formula & space group & case & lab value & functional & remark & energy of formation [eV per atom] \\
\hline
WNbSe$_{4}$ & C2/m & - & - & r2SCAN+D3(BJ) & - & -0.79 \\
SrMgScCd & P4mm & - & - & SevenNet-l3i5 (machine-learned potential) & - & -0.14 \\
gallium antimonide (GaSb) & I$\bar{4}$m2 & - & GaSb (zincblende, F-43m): formation enthalpy = -44 kJ/mol (298 K) & LDA & doubtful: it includes the strain energy of another functional's geometry & 0.03 \\
SnSSe & P3m1 & sheet, 1 layer & - & optB88-vdW & - & -0.28 \\
MoWN$_{2}$ & Pmm2 & - & - & r²SCAN & - & -0.29 \\
W3MoTe4Se4 & Pm & - & - & r²SCAN & doubtful: it includes the strain energy of another functional's geometry & -0.34 \\
TaAsCl & R3m & sheet, 1 layer & - & r²SCAN & doubtful: it includes the strain energy of another functional's geometry & -0.55 \\
Ag$_{3}$NaC$_{2}$O$_{6}$ & P$\bar{3}$m1 & - & - & PBEsol+D3 & - & -0.97 \\